Calculated properties

compound  space group  system  method  remark  result
bare GaN (10$\bar{1}$0) substrate  -  surface Ga atom (bonded to 3 N, and to O of the adsorbate; level with the adsorbate-free surface's top heavy atom) beside intact adsorbed O2, at a coverage of 1.01/nm²  r²SCAN+rVV10  -  smallest bond length d(Ga–N) 1.91 angstrom; maximum Ga–N bond length 1.97 angstrom; substrate–adsorbate bond distance d(Ga–O) 1.86 angstrom
NbP  I4$_1$md, #109  free-standing (112) slab, 0.66 nm thick,, asymmetric slab of 6 atomic layers, ordered Cl adlayer (3.4 atoms/nm²) on the Nb-terminated top surface  r2SCAN  magnetic here, unlike the bulk, perhaps spuriously; functionals differ widely on its moments  maximum atomic magnetic moment 0.46 μ_B; minimum atomic magnetic moment m$_{min}$ (negative when opposite to the largest moment) -0.02 μ_B; sum of local magnetic moments per 13-atom cell 0.93 μ_B
the aqueous cleavage of the Si-O bond of Si(OH)F2-OSiH3 (a cluster model of SiO2) by F⁻  -  4 further explicit waters, etchant at 1 mol/L, associative path  DLPNO-CCSD(T)/CBS//B3LYP-D4 plus ωB97M-V/SMD solvation  this method missed its lab check; in ωB97M-V/SMD it lies below a neighboring minimum, so is no barrier from that side  ΔG‡ of TS4 (H transfer) measured from the separated reactants at 25 °C 55.5 kJ/mol
amorphous In-Zn oxide (In:Zn = 1:1)  -  O atom (bonded to 4 In; 3.73 Å from the defect) at interstitial H (charge -1; as a hydroxyl; nearest metals Zn at 2.6 Å, Zn at 2.6 Å, In at 2.7 Å, In at 2.7 Å and Zn at 3.0 Å)  r2SCAN  not checked against measurements; a learned potential made the glass; it may ionize in a larger cell; metals trap two of the electrons, and in HSE06 such forms are almost never as stable as charge +1; includes a lasting rearrangement of the glass; without the cell's charged background, about 0.2 eV higher per unit of positive charge; with the core hole its sign may differ  initial-state chemical shift of the O 1s binding energy from its mean in the defect-free film -0.11 eV; initial-state O 1s core-level binding energy shift relative to the same atom in the defect-free structure -0.24 eV
amorphous InGaZnO_x (In/Ga/Zn molar ratio 1/3/2)  -  O atom (bonded to 1 Ga and 3 Zn; 3.92 Å from the defect) at interstitial H (charge +1; as a hydroxyl; nearest metals Zn at 2.4 Å, In at 2.5 Å, Zn at 2.6 Å, Ga at 2.8 Å and Zn at 3.5 Å)  r2SCAN  such values missed their lab check; a learned potential made the glass  ¹⁷O C_Q -2.83 MHz; quadrupolar asymmetry parameter η$_Q$ 0.71
Ge4Se3S  P-1  interstitial W, an ordered alloy  G0W0@r²SCAN + r²SCAN+rVV10 relaxation energies  a lower state may be missing; spin-orbit coupling matters here, and is left out; less sure for a partly filled d or f shell; a charge may not be stable; not converged with the cell's size; not checked against measurements  charge-state transition level (1+/0) referenced to the VBM 0.71 eV; charge-state transition level (2−/3−) referenced to the VBM 1.54 eV; charge-state transition level (3−/4−) referenced to the VBM 1.59 eV
sandwich of non-crystalline SiO$_2$ between molybdenum (110) slabs enriched in oxygen by 1.8 atoms per nm²  -  O atom (bonded to 1 Si at 1.66 Å and 3 Mo at 2.20 to 2.33 Å; 3.7 Å from the defect's centre; 1.7 Å into the amorphous SiO2 from the electrode's outer plane) at interstitial C (0.3 Å outside the electrode's outer plane) in a stack  r²SCAN ΔSCF  atoms' shifts narrowly missed their lab check; one small model of the interface; the stack has a lower, rebuilt form; the oxide's binding energies are probably too high  O 1s BE (vs. E$_F$, calibrated to one measured line) 531.79 eV
an O vacancy near the interface of Hf0.5Zr0.5O2/SiO2 on Si(001)  -  4.6 Å into the amorphous Hf0.5Zr0.5O2 from interface 2, the first interface of SiO2 with Hf0.5Zr0.5O2, at a site bonded to 2 Hf + 1 Zr  HISS  one site in one model; one charge is only metastable; the glass itself may hold the carrier; a nearby site is lower; a lower state of another sort isn't counted; not converged with the cell's size; the same calculation in HSE06 missed its lab check  Fermi energy relative to the Si VBM at which charge states +1 and 0 are equally stable 1.55 eV